With r2SCAN+rVV10, we obtain for the band of the bend of SiH bonded to Ge and two Si (2 modes per cell) beside the reacting site before the step Si2H6(g) → Si2H5* + H* (at two bonded surface atoms (bare Ge and bare Ge)) on otherwise H-terminated Si(110) (1.3 nm² cell) (remark: not checked against measurements) an IR intensity per cell with the field normal to the surface of 1.3 km/mol.
Calculations on the band of the bend of OH bonded to Hf and Si (one mode per cell) at the reacting site after the step O-H* + HfCp(NMe2)3 → O-Hf(NMe2)3* + CpH on α-cristobalite SiO2(101) with 4.9 single silanols per nm² (1.6 nm² cell) with PBEsol (remark: not checked against measurements; the product may have lower forms; rough, from few k-points) yield an infrared intensity per cell, sum of the two in-plane polarizations of 170 km/mol.
With PBEsol, we obtain for the band of the bend of NH bonded to two Si (the highest in wavenumber of 3 such; one mode per cell) at the reacting site after the step N-H* + HfBr4 → N-HfBr3* + HBr on NH2/NH-terminated β-Si3N4(0001) (6.0 NH2 nm⁻², 6.0 NH nm⁻²) (1.5 nm² cell) (remark: not checked against measurements; the product may have lower forms) an IR intensity per cell with the field normal to the surface of 0.2 km/mol.
With rev-vdW-DF2, we obtain for the band of the rock of CH3 bonded to N (the 2nd highest in wavenumber of 4 such; one mode per cell) at the reacting site before the step O-H* + O-SiMe2(NMe2)* → (O)2SiMe2* + HNMe2 (earlier: SiMe2(NMe2)2 binds at O-H and loses NMe2 as HNMe2) on amorphous InGaZnO4 with a surface OH density of 6.9 nm⁻² (1.2 nm² cell) (remark: not checked against measurements; one small patch, and a learned potential made the glass) an IR intensity per cell with the field normal to the surface of 3.4 km/mol.